First-principles data

Zn2SnO4 (P4122):Mo_Sn 12.5%, 1.5×10²¹ cm⁻³, periodic neutral impurities, r2SCAN lattice of the undoped host, spin-orbit coupling neglected; HSE06 on r2SCAN geometries (remark: not checked against measurements); molybdenum character of the conduction band edge: 1.1 %; CB edge exchange splitting (minority spin minus majority spin): 0.016 eV